First-principles data

1. CrFeAs (chromium iron arsenide) (No. 216): r²SCAN CIE L* 72, a* coordinate in CIELAB color space 8, colour coordinate b* -5, C* 10
2. Ca5Pt2Ge (calcium platinum germanide) (No. 140): r²SCAN CIE L* 75, a* coordinate in CIELAB color space 4, colour coordinate b* 1, C* 5
3. intermetallic Hf4Ag3Au (No. 99): r²SCAN CIE L* 77, a* coordinate in CIELAB color space 0.00, colour coordinate b* -4, C* 4
4. ScNi2Sb (P63/mmc): r²SCAN CIE L* 71, a* coordinate in CIELAB color space 2, colour coordinate b* 2, C* 3
5. ThPt3Si (thorium platinum silicide) (No. 107): r²SCAN CIE L* 72, a* coordinate in CIELAB color space -5, colour coordinate b* -4, C* 6
6. Sc3Ir7B2 (scandium iridium boride) (No. 65): r²SCAN CIE L* 77, a* coordinate in CIELAB color space -1, colour coordinate b* -2, C* 2
7. ordered Sr0.5Ca0.5Si2 (No. 119): r²SCAN CIE L* 72, a* coordinate in CIELAB color space 10, colour coordinate b* 6, C* 12
8. Sr2MgIr3As4 (strontium magnesium iridium arsenide) (No. 115): r²SCAN CIE L* 69, a* coordinate in CIELAB color space 4, colour coordinate b* 14, C* 15
9. intermetallic YPd2Sn2 (No. 139): r²SCAN CIE L* 71, a* coordinate in CIELAB color space 5, colour coordinate b* 6, C* 8
10. TbRhGe (terbium rhodium germanide) (No. 62): r²SCAN CIE L* 73, a* coordinate in CIELAB color space -1, colour coordinate b* 2, C* 3
11. TbBe13 (Fm-3c): r²SCAN CIE L* 74, a* coordinate in CIELAB color space 0.00, colour coordinate b* 4, C* 4
12. HfZrN (P3m1): r²SCAN CIE L* 74, a* coordinate in CIELAB color space 0.00, colour coordinate b* 4, C* 4
13. intermetallic Mg3IrPt2In3 (No. 189): r²SCAN CIE L* 83, a* coordinate in CIELAB color space 4, colour coordinate b* 8, C* 9
14. intermetallic Sc2Pt4GaAl (No. 164): r²SCAN CIE L* 73, a* coordinate in CIELAB color space 5, colour coordinate b* 1, C* 5
15. Hf2RhGe2 (hafnium rhodium germanide) (No. 127): r²SCAN CIE L* 74, a* coordinate in CIELAB color space 2, colour coordinate b* -3, C* 3
16. MnCuZn2 (P4/mmm): r²SCAN CIE L* 81, a* coordinate in CIELAB color space 3, colour coordinate b* 2, C* 4
17. CuGa5O8 (F-43m): r²SCAN CIE L* 38, a* coordinate in CIELAB color space -1, colour coordinate b* -4, C* 4
18. Ta3Pt5 (P4/mmm): r²SCAN CIE L* 74, a* coordinate in CIELAB color space -1, colour coordinate b* -3, C* 3
19. intermetallic MoNi2Au (No. 123): r²SCAN CIE L* 83, a* coordinate in CIELAB color space -1, colour coordinate b* 1, C* 1
20. intermetallic Sc5RuAu4 (No. 123): r²SCAN CIE L* 70, a* coordinate in CIELAB color space 3, colour coordinate b* 8, C* 8
21. YCoGe3 (yttrium cobalt germanide) (No. 65): r²SCAN CIE L* 74, a* coordinate in CIELAB color space -1, colour coordinate b* 2, C* 2
22. intermetallic Sr2Cu3ZnSn4 (No. 115): r²SCAN CIE L* 71, a* coordinate in CIELAB color space 0.00, colour coordinate b* -5, C* 5
23. Ge1 Hg1 Se1 (No. 11): r2SCAN+rVV10 CIE L* 77, a* coordinate in CIELAB color space -2, colour coordinate b* -1, C* 2
24. intermetallic La2Mg3Sn2 (No. 12): r²SCAN CIE L* 78, a* coordinate in CIELAB color space 1, colour coordinate b* 1, C* 1
25. Y4MgSe5 (yttrium magnesium selenide) (No. 87): r²SCAN CIE L* 74, a* coordinate in CIELAB color space 2, colour coordinate b* 57, C* 57
26. anti-ThCr2Si2-type Ce2BiO2 (No. 139): r²SCAN CIE L* 61, a* coordinate in CIELAB color space -3, colour coordinate b* 5, C* 6
27. intermetallic Zr6MoAu (No. 139): r²SCAN CIE L* 82, a* coordinate in CIELAB color space 0.00, colour coordinate b* 2, C* 2
28. intermetallic LaPtSn3 (No. 65): r²SCAN CIE L* 78, a* coordinate in CIELAB color space 0.00, colour coordinate b* 3, C* 3
29. AgRh5S8 (F-43m): r²SCAN CIE L* 71, a* coordinate in CIELAB color space 0.00, colour coordinate b* 0.00, C* 0.00
30. intermetallic TiIr2Pd (No. 123): r²SCAN CIE L* 85, a* coordinate in CIELAB color space 0.00, colour coordinate b* -2, C* 2
31. intermetallic SrAg3In (No. 74): r²SCAN CIE L* 90, a* coordinate in CIELAB color space -3, colour coordinate b* 9, C* 9
32. intermetallic Zr6AgAu (No. 200): r²SCAN CIE L* 86, a* coordinate in CIELAB color space 0.00, colour coordinate b* 6, C* 6